We ran r2SCAN+rVV10 on Ba2PmPaAs4 in P2/m and found that its volume is 30 Å³/atom.
We ran r2SCAN+rVV10 on Cs3AgHg2Cl8 in P-3m1 and found that its volume is 32 Å³/atom.
When MgTiSn(PO4)3 in R3c is calculated with r2SCAN+U, the volume is 13 Å³/atom.
We ran DFT-r2SCAN on Sr3Ag2Zn2P4 in P-3m1 and found that its volume is 22 Å³/atom.
When Sr4CuFe3O12 in Im-3m is calculated with r2SCAN+U, the volume is 11 Å³/atom.
We ran DFT-r2SCAN on LaPd2Bi in Pmmn and found that its volume is 23 Å³/atom.
When CaInGa3 in Pmn21 is calculated with DFT-r2SCAN, the volume is 22 Å³/atom.
We ran r2SCAN+rVV10 on Sr2MgP2 in Ibam and found that its volume is 26 Å³/atom.